Simulation summary

r²SCAN+rVV10 run on La4PoO4Se (space group P4/mmm), temperature: 300 finished: lattice thermal conductivity in its best direction at 300 K by the Boltzmann equation in r2SCAN = 8.00 W/(m K), lattice thermal conductivity in r2SCAN with dispersion forces at 300 K in the worst direction = 2.60 W/(m K), ratio of the lattice thermal conductivity in r2SCAN with dispersion forces at 300 K in the best direction to that in the worst = 3.1, mean lattice thermal conductivity with one isotope of each element at 300 K by the Boltzmann equation in r2SCAN = 6.24 W/(m K), mean width of the phonons, as a share of their frequency, in r2SCAN with dispersion forces at 300 K = 1.7 %, share of the lattice thermal conductivity that is tunnelling between modes at 300 K by the Boltzmann equation in r2SCAN = 2 %
DFT (r2SCAN) run on cobalt arsenide sulfide (space group Pca2_1), temperature: 300 finished: lattice thermal conductivity in its best direction at 300 K by the Boltzmann equation in r2SCAN = 32.25 W/(m K), lattice thermal conductivity in its worst direction at 300 K by the Boltzmann equation in r2SCAN = 26.96 W/(m K), ratio of the best direction's lattice thermal conductivity to the worst's at 300 K by the Boltzmann equation in r2SCAN = 1.20, mean lattice thermal conductivity with one isotope of each element at 300 K by the Boltzmann equation in r2SCAN = 29.65 W/(m K), mean width of the phonons, as a share of their frequency, at 300 K by the Boltzmann equation in r2SCAN = 0.2 %, share of the lattice thermal conductivity that is tunnelling between modes at 300 K by the Boltzmann equation in r2SCAN = 0.0 %